{"formula": "MgGaAlS₄", "sg": "I-4", "xc": "r²SCAN", "remark": "signs depend on the cell's orientation", "electronic EO coefficient r41^el [pm/V]": 1.53, "electronic EO coefficient r63^el [pm/V]": 1.58, "electronic EO coefficient r51^el [pm/V]": -0.02, "electronic EO coefficient r13^el [pm/V]": -0.02}
{"formula": "CaTeO₃ (calcium tellurite)", "sg": "P2₁", "xc": "r²SCAN", "remark": "signs depend on the cell's orientation", "electronic EO coefficient r32^el [pm/V]": -0.36, "electronic EO coefficient r22^el [pm/V]": -0.69, "electronic EO coefficient r43^el [pm/V]": -0.36, "electronic EO coefficient r41^el [pm/V]": 0.14, "electronic EO coefficient r61^el [pm/V]": 0.06, "electronic EO coefficient r52^el [pm/V]": 0.15}
{"formula": "BaBr2F8", "sg": "I-4", "xc": "r²SCAN", "remark": "signs depend on the cell's orientation", "electronic EO coefficient r51^el [pm/V]": 0.33, "electronic EO coefficient r41^el [pm/V]": 0.27, "electronic EO coefficient r63^el [pm/V]": 0.23, "electronic EO coefficient r13^el [pm/V]": 0.28}
{"formula": "TlBiP₂S₆", "sg": "P2₁", "xc": "r²SCAN", "remark": "signs depend on the cell's orientation", "electronic EO coefficient r22^el [pm/V]": 5.40, "electronic EO coefficient r61^el [pm/V]": 0.79, "electronic EO coefficient r12^el [pm/V]": 0.82, "electronic EO coefficient r52^el [pm/V]": -0.40, "electronic EO coefficient r41^el [pm/V]": -0.40, "electronic EO coefficient r63^el [pm/V]": -0.38}
{"formula": "Na2MgSiO4", "sg": "Pc", "xc": "r²SCAN", "remark": "signs depend on the cell's orientation", "electronic EO coefficient r11^el [pm/V]": -0.24, "electronic EO coefficient r31^el [pm/V]": 0.05, "electronic EO coefficient r53^el [pm/V]": 0.04, "electronic EO coefficient r62^el [pm/V]": 0.06, "electronic EO coefficient r21^el [pm/V]": 0.06, "electronic EO coefficient r23^el [pm/V]": -0.14}
{"formula": "CuGaSiSe₄", "sg": "I-4", "xc": "r²SCAN", "remark": "signs depend on the cell's orientation", "electronic EO coefficient r41^el [pm/V]": -2.29, "electronic EO coefficient r63^el [pm/V]": -2.34, "electronic EO coefficient r51^el [pm/V]": -2.23, "electronic EO coefficient r13^el [pm/V]": -2.28}
{"formula": "MgCd₃Te₄", "sg": "P-43m", "xc": "r2SCAN and r2SCAN+rVV10", "remark": "signs depend on the cell's orientation", "electronic EO coefficient r41^el [pm/V]": -3.83}
{"formula": "half-Heusler TiPtSn", "sg": "F-43m", "xc": "r²SCAN", "remark": "signs depend on the cell's orientation", "electronic EO coefficient r41^el [pm/V]": -0.56}
{"formula": "sulvanite (Cu₃VS₄)", "xc": "r²SCAN", "remark": "signs depend on the cell's orientation", "electronic EO coefficient r41^el [pm/V]": 0.32}
{"formula": "GaSeS", "sg": "P1", "xc": "r2SCAN and r2SCAN+rVV10", "remark": "signs depend on the cell's orientation", "electronic EO coefficient r22^el [pm/V]": -1.49, "electronic EO coefficient r13^el [pm/V]": 2.50, "electronic EO coefficient r43^el [pm/V]": -2.40, "electronic EO coefficient r11^el [pm/V]": -5.13, "electronic EO coefficient r23^el [pm/V]": 1.16, "electronic EO coefficient r62^el [pm/V]": -2.15}
{"formula": "monoclinic gallium(III) sulfide", "xc": "r²SCAN", "remark": "signs depend on the cell's orientation", "electronic EO coefficient r33^el [pm/V]": -3.45, "electronic EO coefficient r23^el [pm/V]": 1.65, "electronic EO coefficient r21^el [pm/V]": -2.38, "electronic EO coefficient r62^el [pm/V]": -2.33, "electronic EO coefficient r11^el [pm/V]": 2.39, "electronic EO coefficient r42^el [pm/V]": 1.57}
{"formula": "Mg3TeSe2", "sg": "Cc", "xc": "r2SCAN and r2SCAN+rVV10", "remark": "signs depend on the cell's orientation", "electronic EO coefficient r33^el [pm/V]": 1.18, "electronic EO coefficient r11^el [pm/V]": -0.80, "electronic EO coefficient r62^el [pm/V]": 0.80, "electronic EO coefficient r21^el [pm/V]": 0.80, "electronic EO coefficient r42^el [pm/V]": -0.57, "electronic EO coefficient r51^el [pm/V]": -0.56}
{"formula": "Ag4(SO4)Te", "sg": "P213", "xc": "r²SCAN", "remark": "signs depend on the cell's orientation", "electronic EO coefficient r41^el [pm/V]": 1.55}
{"formula": "Ba3Ta6Si4O26", "sg": "P-62m", "xc": "r²SCAN", "remark": "signs depend on the cell's orientation", "electronic EO coefficient r11^el [pm/V]": -0.24}
{"formula": "ZnGaON", "sg": "Pmc2₁", "xc": "r²SCAN", "remark": "signs depend on the cell's orientation", "electronic EO coefficient r33^el [pm/V]": 1.23, "electronic EO coefficient r23^el [pm/V]": -0.34, "electronic EO coefficient r42^el [pm/V]": -0.34, "electronic EO coefficient r13^el [pm/V]": 0.00, "electronic EO coefficient r51^el [pm/V]": 0.00}
{"formula": "C₂H₄AgN₅O₅", "sg": "Cc", "xc": "r2SCAN and r2SCAN+rVV10", "remark": "signs depend on the cell's orientation", "electronic EO coefficient r11^el [pm/V]": 1.49, "electronic EO coefficient r53^el [pm/V]": 0.59, "electronic EO coefficient r42^el [pm/V]": -0.47, "electronic EO coefficient r51^el [pm/V]": 0.61, "electronic EO coefficient r31^el [pm/V]": 0.70, "electronic EO coefficient r33^el [pm/V]": -0.53}
{"formula": "Zn₅TeSe₄", "sg": "R3m", "xc": "r²SCAN", "remark": "signs depend on the cell's orientation", "electronic EO coefficient r33^el [pm/V]": -3.14, "electronic EO coefficient r22^el [pm/V]": 2.05, "electronic EO coefficient r13^el [pm/V]": 1.33, "electronic EO coefficient r51^el [pm/V]": 1.33}
{"formula": "MgZr(SO₄)₃", "sg": "R3c", "xc": "r²SCAN", "remark": "signs depend on the cell's orientation", "electronic EO coefficient r13^el [pm/V]": -0.46, "electronic EO coefficient r22^el [pm/V]": -0.55, "electronic EO coefficient r33^el [pm/V]": 0.84, "electronic EO coefficient r51^el [pm/V]": -0.48}
{"formula": "LiBaAs", "sg": "P-6m2", "xc": "r2SCAN and r2SCAN+rVV10", "remark": "signs depend on the cell's orientation", "electronic EO coefficient r22^el [pm/V]": -3.43}
{"formula": "BaAg₂SiSe₂S₂", "sg": "C2", "xc": "r2SCAN and r2SCAN+rVV10", "remark": "signs depend on the cell's orientation", "electronic EO coefficient r43^el [pm/V]": -0.58, "electronic EO coefficient r12^el [pm/V]": 0.76, "electronic EO coefficient r61^el [pm/V]": 0.86, "electronic EO coefficient r32^el [pm/V]": -0.51, "electronic EO coefficient r41^el [pm/V]": -0.17, "electronic EO coefficient r63^el [pm/V]": -0.22}
{"formula": "MgTa₂O₆ (magnesium tantalate)", "sg": "Pmn2₁", "xc": "r²SCAN", "remark": "signs depend on the cell's orientation", "electronic EO coefficient r33^el [pm/V]": -1.95, "electronic EO coefficient r42^el [pm/V]": -0.13, "electronic EO coefficient r23^el [pm/V]": -0.12, "electronic EO coefficient r51^el [pm/V]": 0.22, "electronic EO coefficient r13^el [pm/V]": 0.21}
{"formula": "Zr₄O₅N₂", "sg": "I4cm", "xc": "r²SCAN", "remark": "signs depend on the cell's orientation", "electronic EO coefficient r13^el [pm/V]": -0.18, "electronic EO coefficient r33^el [pm/V]": -0.28, "electronic EO coefficient r51^el [pm/V]": -0.18}
{"formula": "BaAl₂SiS₆", "sg": "P1", "xc": "r²SCAN", "remark": "signs depend on the cell's orientation", "electronic EO coefficient r33^el [pm/V]": -0.83, "electronic EO coefficient r21^el [pm/V]": 0.76, "electronic EO coefficient r43^el [pm/V]": 1.02, "electronic EO coefficient r22^el [pm/V]": -0.82, "electronic EO coefficient r11^el [pm/V]": -1.27, "electronic EO coefficient r62^el [pm/V]": 0.78}
{"formula": "NaZnSiO₃(OH)", "sg": "P2₁2₁2₁", "xc": "r²SCAN", "remark": "signs depend on the cell's orientation", "electronic EO coefficient r52^el [pm/V]": 0.05, "electronic EO coefficient r63^el [pm/V]": 0.05, "electronic EO coefficient r41^el [pm/V]": 0.05}